First-principles data

Q: What does PBE+D3 give for InAl₂SrLiP₄ in No. 111?
A: The ΔE_f is -0.61 eV per atom.